Calculated properties

Formula	Method	Remark	Result
trigonal Cs₂PtC₂ (10-10)/rhombohedral InF₃ (0001) heterojunction, fit 2	r2SCAN+rVV10 with HSE06 band edges	-	Ev(film) - Ev(substrate) 6.27 eV; Ec(film) - Ec(substrate) 1.34 eV
monoclinic GdNbO₄ (010) on rhombohedral Bi₂GeTe₄ (0001)	r2SCAN+rVV10	-	ideal work of separation (W_sep) 0.328 J/m²; smallest cross-interface atomic separation 3.17 Å; interface dipole barrier 0.143 eV
Fm-3m Pt(100) on Pnma Sb2S3(101), fit 3	r2SCAN+rVV10	this method failed a lab check: work of separation	ideal work of separation (W_sep) 2.44 J/m²
zinc-blende ZnTe (110)/orthorhombic Ca₂SiO₄ (100) heterojunction	r2SCAN+rVV10 with HSE06 band edges	-	Ev(film) - Ev(substrate) 2.31 eV; Ec(film) - Ec(substrate) -1.59 eV
Pnma LaRhO3(110) on P3221 SiO2(10-10)	r2SCAN+rVV10 with HSE06 band edges	-	Ev(film) - Ev(substrate) 3.05 eV; Ec(film) - Ec(substrate) -2.67 eV
junction between β-AlGaO₃ and β-(Al₀.₆₂₅Ga₀.₃₇₅)₂O₃, pseudomorphic on β-Al₀.₅Ga₁.₅O₃(−201)	a dielectric-dependent hybrid with spin–orbit coupling	-	Ec(second layer) - Ec(first layer) 0.200 eV; calculated band gap of the first layer 6.23 eV; calculated band gap of the second layer 6.51 eV
rhombohedral KErS₂ (10-14) on cubic Ge (110)	r2SCAN+rVV10	-	ideal work of separation (W_sep) 0.595 J/m²; smallest cross-interface atomic separation 2.45 Å; interface dipole barrier -1.45 eV
γ′-Cu₃Al (001) on cubic TiN (100)	r2SCAN+rVV10	-	ideal work of separation (W_sep) 1.69 J/m²; smallest cross-interface atomic separation 2.06 Å; work function of the film minus that of the substrate 1.94 eV
P-3m1 La2O2S(01-11) on P4/nmm LaSF(101), fit 2	r2SCAN+rVV10 with HSE06 band edges	-	Ev(film) - Ev(substrate) -0.466 eV; Ec(film) - Ec(substrate) 1.26 eV
tetragonal Ta₅Si₃ (101) on orthorhombic Sr₂Sn (100)	r2SCAN+rVV10	-	smallest cross-interface atomic separation 2.94 Å; interface dipole barrier 2.36 eV
Ge in Cu	r2SCAN meta-GGA	-	SFE slope dγ_SF/dc -6.00 mJ/m² per at.%; SF energy of the undoped metal 51.1 mJ/m²; volume increase per atom of solute in solid solution 3.68 Å^3
triclinic HfZrO₄ (001) [baddeleyite (001)] on trigonal CaSb₂O₆ (10-12)	r2SCAN+rVV10	-	ideal work of separation (W_sep) 1.75 J/m²; smallest cross-interface atomic separation 1.91 Å; interface dipole barrier 0.383 eV